Calculated properties

Crystal  Space group  Case  Theory  Remark  Result
cubic cobalt disilicide  Fm-3m  Pt$_\text{Co}$ center  DFT (PBEsol)  not checked against measurements  E$_{f}$ − E$_{f}$,min for Pt sites, Co-rich limit bounded by zero native defect formation energy 0.00 eV; E$_{f}$ − E$_{f}$,min for Pt sites, Si-rich limit bounded by zero native defect formation energy 0.00 eV; ΔE$_{f}$ relative to the most stable Pt site (midpoint chemical potentials) 0.00 eV
bare Mo(110) versus 4H-SiC(0001), with one OH on each top Si atom  -  initial uptake of MoOCl4 with no inhibitor, precursor at 10 Pa  transition-state theory on optB88-vdW//r2SCAN+rVV10 (no better than guessing on published processes)  r2SCAN+rVV10 missed its lab check on sticking probabilities; first steps on ideal surfaces, not a film's selectivity; this approach missed its lab check on selectivity; uptake on Mo(110) may be too high; uptake on hydroxylated SiC may be too high  log10 of the uptake rate on Mo(110) over that on hydroxylated SiC at 250 °C 10.0; log10 of the uptake rate on Mo(110) over that on hydroxylated SiC at 400 °C 9.0; log10 of the uptake rate on Mo(110) over that on hydroxylated SiC at 550 °C 8.3
gas-phase dissociative ionization e⁻ + Si(iPr)Cl3 → Si(iPr)Cl2⁺ + Cl + 2 e⁻  -  -  r2SCAN-D4//ωB97X-D3(BJ)  not checked against measurements  thermochemical reaction threshold ΔE(0 K) 11.86 eV
isolated slab of 7 cation layers cleaved from bulk Fm-3m fluorite CeO$_{2}$ parallel to (110)  -  bare  HSE06 on r2SCAN+rVV10 geometries  not checked against measurements  surface energy (mean of both faces) 1.18 J m⁻²; energy relative to the bulk cubic (fluorite, Fm-3m) phase 436.7 meV per cation; vacuum-level difference ΔE$_{vac}$ between the two sides (absolute value) 0.00 eV
a-In–Ga–Zn–O with cation ratio In:Ga:Zn = 2:1:1  -  metal with a share of the trapped electrons at an O vacancy (charge 0)  HSE06 ΔSCF on r2SCAN geometries  not checked against measurements; a learned potential made the glass; some sites may ionize in a larger cell; some sites include a lasting rearrangement of the glass  average In 3d binding energy shift of the 8 In atoms coordinated by 5 O, with respect to the In average in the defect-free film -0.48 eV
Mo(110) (clean surface)  -  full inhibitor layer of ethanol (bound by EtOH → C2H5O* + ½ H2), 1.54 nm² cell, 5.9 molecules per nm²  r2SCAN+rVV10  -  widest opening diameter with the most weakly bound molecule removed 2.2 Å; A$_{vdW}$/A$_{surface}$, with A$_{vdW}$ the area covered by the molecules' van der Waals spheres 0.95; D$_{max}$ of the openings in the layer 1.1 Å; average layer height above the surface, taken at the molecules' uppermost atoms 4.6 Å
gaseous SbO2Cl  -  name: chlorodioxoantimony  ωB97M-V//ωB97X-D3(BJ)  -  proportion of O 2p character in the vertically ionised molecular orbital 91 %; proportion of Cl 3p character in the vertically ionised molecular orbital 5 %; root-mean-square orbital radius r$_{rms}$ of the electron removed by vertical ionization 1.3 Å
H adsorbed on clean InP(110), coverage 4.1 nm⁻²  -  1.47 nm² cell  r2SCAN+rVV10  -  initial mean Bader charge of surface P later bonded to 1 added H -0.82 e; Q$_{Bader}$ (mean, after modification) of surface P bonded to 1 added H -0.17 e; pre-modification average P–In back-bond distance (bonds that remain unbroken) at surface P sites that bind 1 added H 2.528 Å; d$_{bb}$(P–In), mean over intact back bonds, after modification, surface P bonded to 1 added H 2.565 Å